Simulation summary

Q: What does DFT-PBEsol give for K2MgSnS4 (potassium magnesium tin sulfide) [I-42m, no. 121]?
A: The E_f is -1.06 eV atom⁻¹.

Task: estimate the vdW-DF3-opt2 result for an ultrathin sheet of WReS4 (tungsten rhenium sulfide) [Pmmn, no. 59] (1L nanosheet).
Answer: E_f -0.64 eV atom⁻¹

Q: What does DFT-r2SCAN give for AgC2O2 [P2_1/c, no. 14] (remark: doubtful: it includes the strain energy of another functional's geometry)?
A: The E_f is -0.41 eV atom⁻¹.

Q: What does DFT-HSE06 give for Cr23C6 (chromium carbide) [Fm-3m, no. 225]?
A: The E_f is 0.78 eV atom⁻¹.
Experiment gives it a formation enthalpy of -341 kJ/mol, or -0.122 eV/atom (298.15 K, oxygen-saturated carbide, third-law CO equilibrium).

Task: estimate the rev-vdW-DF2 result for a sheet of HfZr2TiTe8 [P2/m] (1 layer) (remark: doubtful: it includes the strain energy of another functional's geometry).
Answer: E_f -0.72 eV atom⁻¹

Q: What does DFT-PBEsol give for CoAg2Cu3 [P-3m1]?
A: The E_f is 0.19 eV atom⁻¹.

Q: What does DFT (LDA) give for monoclinic As2Zn (remark: doubtful: it includes the strain energy of another functional's geometry)?
A: The E_f is -0.03 eV atom⁻¹.
Measurements on it find a formation enthalpy of -41.8 kJ/mol (single crystal, 298.15 K).

Task: estimate the DFT-r2SCAN result for Ca5Au4In [P4/mmm].
Answer: E_f -0.77 eV atom⁻¹

Task: estimate the SevenNet-l3i5 (machine-learned potential) result for Mn4Rh3AuSb4 [P-43m].
Answer: E_f -0.23 eV atom⁻¹

Q: What does optB88-vdW give for Cd2P4SiSn [Ama2, no. 40] (remark: doubtful: it includes the strain energy of another functional's geometry)?
A: The E_f is -0.10 eV atom⁻¹.

Q: What does DFT-PBEsol give for AsSc4Te4 [I4/m, no. 87]?
A: The E_f is -1.22 eV atom⁻¹.

Task: estimate the PET-OMat-S (machine-learned potential) result for eta-Mn3N2 (remark: not the ground state).
Answer: E_f -0.31 eV atom⁻¹
As measured, Mn3N2 (I4/mmm) has a formation enthalpy of -0.39722 eV/atom (298 K).

Q: What does DFT-r2SCAN give for Zr2SbP [P63/mmc]?
A: The E_f is -1.30 eV atom⁻¹.

Task: estimate the DFT (LDA) result for BaO6SnSrTi [F-43m, no. 216] (remark: doubtful: it includes the strain energy of another functional's geometry).
Answer: E_f -3.03 eV atom⁻¹

Task: estimate the DFT-PBEsol result for Y6Ag4AlGa [I4/mmm].
Answer: E_f -0.42 eV atom⁻¹

Q: What does r2SCAN+D3(BJ)+SOC give for ordered Cd0.5Zn0.5S [Pmn2_1, no. 31] (remark: doubtful: it includes the strain energy of another functional's geometry)?
A: The E_f is -0.92 eV atom⁻¹.